First-principles data

We ran harmonic transition-state theory on r2SCAN+rVV10//rev-vdW-DF2 on the loss of one Cl atom from adsorbed Ti(CH$_{3}$)Cl$_{2}$ to the N/Ti-terminated TiN(100) surface, leaving Ti(CH$_{3}$)Cl* and Cl* (remark: the same calculation in rev-vdW-DF2 missed its lab check on barriers) and found that its log10 of the forward rate constant in s⁻¹ (200 °C) is 2.7, its log10 of the forward rate constant in s⁻¹ (300 °C) is 4.3, its log10 of the forward rate constant in s⁻¹ (400 °C) is 5.5 and its log10 of the backward rate constant in s⁻¹ (300 °C, per site at unit coverages) is 9.1.

We ran harmonic transition-state theory on rev-vdW-DF2 on the reaction SiH3CH3* → CH3* + SiH3* on Ni-terminated δ-Ni2Si(100) (axes b < a < c) precovered with 5.7 Cl per nm² (supercell area of 1.05 nm²) (remark: this method missed its lab check on clean surfaces' barriers; the layer rearranges into a higher form than its reference, and a lower one may exist; the barrier may be too low, as DFT didn't follow the whole path) and found that its log10 of the forward rate constant in s⁻¹ (200 °C) is -2.5, its log10 of the forward rate constant in s⁻¹ (300 °C) is 0.0, its log10 of the forward rate constant in s⁻¹ (400 °C) is 1.8, its log10 of the backward rate constant in s⁻¹ (300 °C, per site at unit coverages) is 1.9 and its log10 of the reaction probability per collision from the gas (300 °C, if the layer doesn't block it) is -3.9.

When the ALD surface step NH$_{3}$* + O* → NH$_{2}$* + OH* on Rh(111) with 9.9 nm⁻² of preadsorbed O (supercell area of 1.01 nm²) is calculated with harmonic transition-state theory on optB88-vdW//rev-vdW-DF2 (remark: the same calculation in rev-vdW-DF2 missed its lab check on clean surfaces' barriers; the layer rearranges into a higher form than its reference, and a lower one may exist; the search may have missed a lower arrangement of the layer), the log10 of the forward rate constant in s⁻¹ (200 °C, per site at unit coverages) is -2.1, the log10 of the forward rate constant in s⁻¹ (300 °C, per site at unit coverages) is 0.5 and the log10 of the forward rate constant in s⁻¹ (400 °C, per site at unit coverages) is 2.4.

We ran harmonic transition-state theory on r2SCAN+rVV10//rev-vdW-DF2 on the reaction Zr(CH3)* + H* → Zr* + CH4* on Si-terminated ZrSi2(021) (axes c < a < b) (remark: the same calculation in rev-vdW-DF2 missed its lab check on barriers; only an estimate, as no saddle converged) and found that its log10 of the forward rate constant in s⁻¹ (200 °C, per site at unit coverages) is 1.1, its log10 of the forward rate constant in s⁻¹ (300 °C, per site at unit coverages) is 3.0, its log10 of the forward rate constant in s⁻¹ (400 °C, per site at unit coverages) is 4.4 and its log10 of the backward rate constant in s⁻¹ (300 °C, per site at unit coverages) is 6.6.

When Mo(N(CH$_{3}$)$_{2}$)4* → Mo(CH$_{3}$NCH$_{2}$)(N(CH$_{3}$)$_{2}$)3* + H* on Al-precovered Mo(110) (14.3 Al/nm²) (supercell area of 1.75 nm²) is calculated with harmonic transition-state theory on r2SCAN+rVV10//rev-vdW-DF2 (remark: the same calculation in rev-vdW-DF2 missed its lab check on clean surfaces' barriers; the barrier may be too high, as the path starts above the reactants' lowest state; may be too fast, as any rise to the separated fragments isn't counted), the log10 of the forward rate constant in s⁻¹ (200 °C) is 4.1, the log10 of the forward rate constant in s⁻¹ (300 °C) is 5.6, the log10 of the forward rate constant in s⁻¹ (400 °C) is 6.6 and the log10 of the reaction probability per collision from the gas (300 °C) is -3.0.

When the reaction Si3H8* → SiH3SiH2SiH2* + H* on Si-terminated MnP-type RhSi(011) (axes b < a < c) precovered with 4.4 CH2CHCH2 per nm² (supercell area of 1.58 nm²) is calculated with harmonic transition-state theory on rev-vdW-DF2 (remark: this method missed its lab check on clean surfaces' barriers; the layer rearranges into a higher form than its reference, and a lower one may exist), the log10 of the forward rate constant in s⁻¹ (200 °C) is -4.1, the log10 of the forward rate constant in s⁻¹ (300 °C) is -1.4, the log10 of the forward rate constant in s⁻¹ (400 °C) is 0.6 and the log10 of the reaction probability per collision from the gas (300 °C, if the layer doesn't block it) is -14.4.

When the reaction Ru(chd)(CO)* → Ru(chd)* + CO* on Ru(10-11) (chd: 1,3-cyclohexadiene) is calculated with harmonic transition-state theory on r2SCAN+rVV10//rev-vdW-DF2 (remark: the same calculation in rev-vdW-DF2 missed its lab check on barriers; an adsorbate's ring lies on the surface, and has nearly left its metal; the barrier may be far too high, as the path may not begin at the reactant's lowest pose), the log10 of the forward rate constant in s⁻¹ (200 °C) is 6.6, the log10 of the forward rate constant in s⁻¹ (300 °C) is 7.8, the log10 of the forward rate constant in s⁻¹ (400 °C) is 8.6 and the log10 of the backward rate constant in s⁻¹ (300 °C, per site at unit coverages) is 9.7.

We ran harmonic transition-state theory on r2SCAN+rVV10//rev-vdW-DF2 on NiCl$_{2}$* dissociation to NiCl* and Cl* on the Ni/Si-terminated NiSi(111) surface at a preadsorbed Ni coverage of 7.8 nm⁻² (supercell area of 1.16 nm²) (remark: the same calculation in rev-vdW-DF2 missed its lab check on clean surfaces' barriers; it may split as it lands; the barrier may be too high, as the path starts above the reactants' lowest state; the saddle has no imaginary mode on a rigid slab) and found that its log10 of the forward rate constant in s⁻¹ (200 °C) is 10.1, its log10 of the forward rate constant in s⁻¹ (300 °C) is 10.5 and its log10 of the forward rate constant in s⁻¹ (400 °C) is 10.8.